Simulation summary

Crystal  Space group  System  Functional  Remark  Total spin moment per cell [Bohr magnetons]  Maximum local spin moment [Bohr magnetons]
Ca7CuPt2O12  C2  H substituting for O (site 3 of 6), 1 in 24  r2SCAN meta-GGA  -  1  0.614
Al2CO  I-42d  neutral H interstitial, 32-atom cell  rVV10  doubtful  0.255  0.004
Ba₆Ni₅O₁₅  R32  Lu substitutional on Ba (LuBa) (8-fold site), 1-in-6 replacement  r2SCAN meta-GGA  -  5  1.846
In₄P₃Sb  P1  neutral vacant In site (VIn) (site 1 of 4), 32 atoms/cell  r2SCAN+rVV10  -  1  0.172